Within PBEsol, Ba10CaLa (I4/mmm) (-2% biaxial strain in the (100) plane) (remark: without LO-TO splitting) is found to have a highest phonon wavenumber at q = 0 (without LO–TO splitting) of 120 cm⁻¹. aluminum arsenate (F-43m, cubic) was studied in PBEsol+U (remark: without LO-TO splitting), where its highest phonon wavenumber at q = 0 (without LO–TO splitting) equals 1075 cm⁻¹. Cd2InN (R-3m) was studied in PBEsol (remark: without LO-TO splitting), where its highest phonon wavenumber at q = 0 (without LO–TO splitting) equals 351 cm⁻¹. SrCaNBr (R-3m, rhombohedral) was studied in PET-OMAD-S+D3(BJ) (machine-learned potential) (remark: without LO-TO splitting), where its highest phonon wavenumber at q = 0 (without LO–TO splitting) equals 493 cm⁻¹.